{"formula": "Ba2CuO2F2", "sg": "I4/mmm", "case": "temp. 300 K", "xc": "r2SCAN", "median speed of heat-carrying phonons along the lowest-κ direction [km/s]": 1.9, "κ-weighted median phonon lifetime for transport along the least conductive direction [ps]": 8.2}
{"formula": "MgGa2TeSe3", "sg": "P1", "xc": "r2SCAN and r2SCAN+rVV10", "electronic contribution to the dielectric constant": 6.39, "ionic permittivity": 2.82, "refraction index": 2.53, "linear birefringence": 0.081, "reflectivity below the band gap": 0.188, "electronic polarizability [Å³ per formula unit]": 28.8}